- interstitial B at the (211) TB in C11b-type WSi2, one impurity atom per 0.85 nm²: PBEsol (remark: not checked against measurements) most negative segregation energy from an interstitial site in bulk WSi2 (negative if segregation is favoured) -1.55 eV